First-principles data

Task: estimate the HSE06 result for Ca3 Se4 Sn1 (space group P2/c).
Answer: computed band gap 2.63 eV

Task: estimate the r2SCAN result for Mn10B4AsP (space group I422).
Answer: computed band gap 0.00 eV